Q: What does r²SCAN molecular dynamics give for the recoil ejection of AlF2 from the surface of fluorinated Al₂O₃(0001) (α phase) with 5.1 terminal and 5.1 bridging F atoms/nm² (14.82 eV outward normal kick, whole AlF₂ moiety with shared ligands, anchored by 2 Al-O and 2 F-Al bonds, Al 1.61 Å below the highest atom, 1.37 nm² cell, 0 K, 1 trajectory)?
A: The force on the AlF₂ group directed back towards the surface at 8.11 fs is 6.07 eV/Å, the force on the AlF₂ group directed back towards the surface at 16.72 fs is 6.57 eV/Å, the force on the AlF₂ group directed back towards the surface at 27.32 fs is 5.11 eV/Å, the force on the AlF₂ group directed back towards the surface at 40.53 fs is 3.35 eV/Å, the force on the AlF₂ group directed back towards the surface at 54.21 fs is 2.17 eV/Å and the force on the AlF₂ group directed back towards the surface at 72.61 fs is 1.31 eV/Å.